DFT results

Task: estimate the r2SCAN+rVV10 result for Y8SiBi5 (I-4).
Answer: ωp 1.55 eV, rms band velocity at the Fermi level 2.35 ×10⁵ m/s, product of electrical resistivity ρ and carrier mean free path λ 53.0 ×10⁻¹⁶ Ω m², plasma frequency along the direction where it is lowest 1.42 eV, maximum plasma frequency 1.61 eV and resistivity × MFP along the best axis 50.2 ×10⁻¹⁶ Ω m²

Q: What does r²SCAN give for Ta3NiC (#63)?
A: The (ρλ)_max (worst transport axis) is 21.1 ×10⁻¹⁶ Ω m².

Task: estimate the r²SCAN result for Mg4In3 (I4/mmm).
Answer: E_f -0.07 eV atom⁻¹

Q: What does r²SCAN give for V4InAl (#123)?
A: The net spin moment is 0.00 μB/atom.

Task: estimate the r²SCAN result for Li9Al4Sn5 (#164).
Answer: 3p orbital population per Al atom (occupied states) 2.3, mean energy of the filled aluminum 3p states measured from the Fermi level -3.81 eV, 5s orbital population per Sn atom (occupied states) 1.4, mean energy of the filled tin 5s states measured from the Fermi level -7.62 eV, 5p orbital population per Sn atom (occupied states) 3.3 and mean energy of the filled tin 5p states measured from the Fermi level -2.94 eV

Q: What does HSE give for K3TlBr6 (P21/c)?
A: The computed Eg is 2.92 eV.

Q: What does r²SCAN give for CoIrSb2 (P-3m1)?
A: The Co 3d PDOS at EF (states/eV/Co atom) is 0.83, the Ir 5d PDOS at EF (states/eV/Ir atom) is 0.41, the Sb 5s PDOS at EF (states/eV/Sb atom) is 0.034 and the Sb 5p PDOS at EF (states/eV/Sb atom) is 0.26.

Task: estimate the r²SCAN result for Hf2FePt (#123) (remark: metallic, and in good metals electrons carry most of the heat).
Answer: bulk modulus divided by modulus of rigidity 3.03, longitudinal elastic wave velocity (vl) 4.06 km s⁻¹, vt 1.95 km s⁻¹, average speed of sound 2.19 km s⁻¹, TD 253 K and amorphous limit of the lattice thermal conductivity 0.67 W m-1 K-1

Q: What does r²SCAN give for ZrTi2Ni4P4 (#6)?
A: The real part of the dielectric function at 633 nm is 7.1 and the ε2 at 633 nm is 21.

Task: estimate the r²SCAN result for Y2Pt9Sn (P4/mmm).
Answer: 5p orbital population per Sn atom (occupied states) 2.5 and mean energy of the filled tin 5p states measured from the Fermi level -5.22 eV

Q: What does r2SCAN+rVV10 give for Tl3ScSe3 (#11)?
A: The mean Tl Bader volume is 33.1 Å³, the mean Sc Bader volume is 10.9 Å³ and the mean Se Bader volume is 30.7 Å³.

Q: What does r²SCAN give for Ce2PaO6 (#71)?
A: The optical reflectivity R at 450 nm is 19 %, the optical reflectivity R at 550 nm is 17 %, the optical reflectivity R at 633 nm is 16 % and the optical reflectivity R at 650 nm is 16 %.